Relaxed structures from a DFT study of these cases:
- MoOCl4 adsorbed on a full inhibitor layer of 3-hexyne (bound by hexyne → C6H9* + ½ H2; 2.8 per nm²) on bare TiN(100)
- MoOCl4 adsorbed on a full inhibitor layer of 3-hexyne (bound by hexyne → C6H9* + ½ H2; 2.8 per nm²), less one molecule per cell, on bare TiN(100)
- the reaction MoOCl4 → MoOCl3* + Cl* at a full inhibitor layer of 3-hexyne (bound by hexyne → C6H9* + ½ H2; 2.8 per nm²), less one molecule per cell, on bare TiN(100)

They can include metastable forms and reference structures, such as a clean host or a free molecule. Learned potentials proposed many of the starting structures, and made any amorphous part.

A slab (C24Cl4H36MoN80OTi80, net moment 0.9 μB), relaxed in r2SCAN+rVV10 with the first 80 atoms held:
226
Lattice="13.3585 0 0 0 13.3585 0 0 0 25" pbc="T T F"
N 0 0 6
N 6.679 0 6
Ti 4.676 0.668 6
Ti 11.355 0.668 6
N 2.672 1.336 6
N 9.351 1.336 6
Ti 0.668 2.004 6
Ti 7.347 2.004 6
N 5.343 2.672 6
N 12.023 2.672 6
Ti 3.34 3.34 6
Ti 10.019 3.34 6
N 1.336 4.008 6
N 8.015 4.008 6
Ti 6.011 4.676 6
Ti 12.691 4.676 6
N 4.008 5.343 6
N 10.687 5.343 6
Ti 2.004 6.011 6
Ti 8.683 6.011 6
N 0 6.679 6
N 6.679 6.679 6
Ti 4.676 7.347 6
Ti 11.355 7.347 6
N 2.672 8.015 6
N 9.351 8.015 6
Ti 0.668 8.683 6
Ti 7.347 8.683 6
N 5.343 9.351 6
N 12.023 9.351 6
Ti 3.34 10.019 6
Ti 10.019 10.019 6
N 1.336 10.687 6
N 8.015 10.687 6
Ti 6.011 11.355 6
Ti 12.691 11.355 6
N 4.008 12.023 6
N 10.687 12.023 6
Ti 2.004 12.691 6
Ti 8.683 12.691 6
Ti 0 0 8.112
Ti 6.679 0 8.112
N 4.676 0.668 8.112
N 11.355 0.668 8.112
Ti 2.672 1.336 8.112
Ti 9.351 1.336 8.112
N 0.668 2.004 8.112
N 7.347 2.004 8.112
Ti 5.343 2.672 8.112
Ti 12.023 2.672 8.112
N 3.34 3.34 8.112
N 10.019 3.34 8.112
Ti 1.336 4.008 8.112
Ti 8.015 4.008 8.112
N 6.011 4.676 8.112
N 12.691 4.676 8.112
Ti 4.008 5.343 8.112
Ti 10.687 5.343 8.112
N 2.004 6.011 8.112
N 8.683 6.011 8.112
Ti 0 6.679 8.112
Ti 6.679 6.679 8.112
N 4.676 7.347 8.112
N 11.355 7.347 8.112
Ti 2.672 8.015 8.112
Ti 9.351 8.015 8.112
N 0.668 8.683 8.112
N 7.347 8.683 8.112
Ti 5.343 9.351 8.112
Ti 12.023 9.351 8.112
N 3.34 10.019 8.112
N 10.019 10.019 8.112
Ti 1.336 10.687 8.112
Ti 8.015 10.687 8.112
N 6.011 11.355 8.112
N 12.691 11.355 8.112
Ti 4.008 12.023 8.112
Ti 10.687 12.023 8.112
N 2.004 12.691 8.112
N 8.683 12.691 8.112
N 13.347 0.003 10.237
Ti 4.704 0.66 10.21
Ti 11.324 0.664 10.243
N 2.671 1.338 10.229
Ti 0.637 2.013 10.215
Ti 7.362 1.982 10.214
N 5.349 2.677 10.227
Ti 10.043 3.339 10.237
Ti 3.345 3.363 10.212
N 1.332 4.018 10.238
N 8.015 4.008 10.233
Ti 5.997 4.709 10.215
Ti 12.664 4.682 10.213
N 4.001 5.352 10.242
Ti 2.017 6.044 10.228
Ti 8.688 6.016 10.245
Ti 11.362 7.331 10.24
Ti 4.674 7.358 10.239
N 2.678 8.018 10.245
Ti 7.318 8.675 10.241
Ti 3.346 9.989 10.225
Ti 10.005 10.043 10.236
Ti 6.035 11.348 10.234
Ti 12.682 11.346 10.218
N 4.012 12.016 10.238
Ti 1.995 12.672 10.205
Ti 8.676 12.689 10.244
N 6.683 13.351 10.245
N 9.348 1.336 10.268
N 12.021 2.665 10.252
N 10.677 5.344 10.265
N 0.002 6.683 10.256
N 6.676 6.682 10.26
N 9.348 8.02 10.254
Ti 0.683 8.699 10.339
N 12.027 9.343 10.283
N 5.341 9.357 10.255
N 1.338 10.685 10.263
N 8.018 10.679 10.258
N 10.682 12.027 10.274
Ti -0.001 0.02 12.224
Ti 2.674 1.347 12.202
Ti 5.338 2.667 12.211
Ti 1.344 3.987 12.224
Ti 8.008 4.021 12.213
Ti 4.014 12.046 12.222
N 4.664 0.678 12.336
N 11.351 0.687 12.347
N 0.689 1.999 12.324
N 7.325 2.036 12.28
N 9.986 3.321 12.316
N 6.018 4.646 12.293
N 12.697 4.675 12.269
N 2.012 5.992 12.3
N 4.673 7.376 12.331
Ti 9.342 7.994 12.261
N 0.685 8.68 12.342
N 7.343 8.656 12.312
Ti 11.993 9.375 12.348
N 10.021 10.01 12.332
N 3.352 10.054 12.311
N 6.004 11.38 12.292
N 12.698 11.374 12.274
N 2.015 12.737 12.301
Ti 6.675 -0.001 12.419
Ti 9.315 1.328 12.369
Ti 12.033 2.687 12.386
N 3.332 3.324 12.352
Ti 4 5.31 12.376
Ti 10.675 5.313 12.435
N 8.674 6 12.386
Ti 13.331 6.62 12.364
Ti 6.643 6.66 12.404
N 11.332 7.338 12.362
Ti 1.331 10.729 12.428
Ti 8.007 10.681 12.362
N 8.682 12.681 12.352
Ti 5.354 9.383 12.47
Ti 10.688 12.038 12.47
Ti 2.713 8.015 12.588
O 2.446 8.142 14.346
Mo 0.602 8.834 14.434
C 6.504 0.057 14.605
H 9.65 4.336 14.64
C 3.999 5.206 14.641
H 8.727 8.203 14.627
H 8.527 2.598 14.689
C 12.453 2.795 14.659
C 6.332 6.392 14.731
Cl 0.077 6.482 14.744
C 5.557 9.649 14.672
C 7.507 0.807 14.839
C 11.573 3.677 14.779
C 10.663 4.721 14.769
C 5.078 5.833 14.778
C 6.774 10.039 14.775
C 8.098 10.273 14.782
Cl 1.408 11.088 14.816
Cl 10.986 11.985 14.764
H 4.585 12.471 14.781
H 0.852 1.646 14.915
H 4.222 1.629 14.851
H 1.95 4.683 14.875
H 10.071 9.38 14.881
C 8.635 1.542 14.95
H 7.403 4.531 14.981
H 6.372 7.459 14.961
H 8.459 11.284 14.972
H 12.719 0.752 15.141
H 8.409 5.986 15.127
C 9.039 9.136 15.127
C 13.203 1.718 15.347
C 2.886 4.647 15.447
C 7.436 5.563 15.355
C 5.239 13.141 15.358
H 3.093 3.584 15.622
H 10.634 6.767 15.59
C 4.473 1.045 15.744
H 10.661 1.292 15.692
H 4.206 8.39 15.711
C 4.646 9.38 15.84
H 3.792 10.062 15.782
C 10.735 5.732 15.92
C 9.637 1.26 16.049
H 9.014 8.902 16.197
Cl 12.541 9.185 16.245
H 3.543 0.798 16.261
H 5.488 12.568 16.257
H 5.076 1.683 16.392
H 7.341 5.498 16.445
H 9.466 0.28 16.489
H 11.679 5.666 16.454
H 9.939 5.523 16.639
H 2.493 6.437 16.584
H 9.532 2.017 16.834
C 2.686 5.38 16.77
C 13.306 1.928 16.856
H 0.445 2.874 17.077
C 5.336 9.484 17.194
H 0.517 1.117 17.314
H 12.315 1.952 17.311
H 1.839 4.968 17.322
H 6.144 8.751 17.273
H 5.777 10.472 17.347
H 3.581 5.296 17.39
H 4.63 9.296 18.005
